DFT results

At the DD-r²SCAN level, Li on Be's site next to interstitial H in wurtzite BeO in P63mc (in its lowest form at each charge) (remark: not checked against measurements) shows a defect relaxation volume in charge state +1 at EF = E_VBM of 7.0 Å^3, a trace of the relaxation volume tensor for q = +1, EF at the CBM of 15.1 Å^3, a dE_f/dε_∥ ((001) biaxial strain, tension positive, charge state +1, EF = E_VBM) of -101 meV/%, a dE_f/dε for uniaxial stress ∥ [100] (ε > 0 in tension, q = +1, EF = E_VBM, min. over orientations) of -41 meV/% and a formation energy change per unit tensile strain under [100] uniaxial stress, highest value over orientations, q = +1, EF at the valence band maximum of -36 meV/%.